DFT results

one-shot HSE06 on r2SCAN+rVV10 orbitals and geometries run on unsupported 6-cation-layer Hf0.5Zr0.5O2 (001) slab cleaved from the antipolar Pbca phase, bare slab biaxially strained by -3%, Hf and Zr on alternating cation planes, indices based on a 10.0 × 5.2 × 5.1 Å unit cell (remark: not checked against measurements) finished: surface energy per unit area (mean of both faces, relative to the equally strained crystal) = 1.75 J/m², total energy minus that of the strain-free bulk P21/c structure = 598.4 meV per cation, total energy of the uncleaved crystal at matching strain relative to that of undeformed monoclinic bulk (space group P21/c) = 149.1 meV per cation
LDA on r2SCAN+rVV10 geometries run on unsupported (001) nanosheet comprising 6 cationic layers of m-HfO2 (P21/c), clean surface, 2×1 supercell (remark: not checked against measurements) finished: surface energy per unit area (mean of both faces) = 1.99 J/m², total energy relative to the bulk m-phase (P21/c) = 545.2 meV per cation, magnitude of the vacuum-level step across the film = 0.00 eV